Computed values

Compound, Space group, Theory, Calculated lowest direct bandgap [eV]
Pb2HfTiO6, "P4/mmm, tetragonal", AM05+U, 2.012